Calculated properties

r2SCAN+rVV10 predicts that P-62m Pt2Ge(10-10) on Fm-3m LaSe(100) has a work of separation of 2.33 J/m², a shortest distance across of 2.85 Å and a contact potential of 2.91 eV.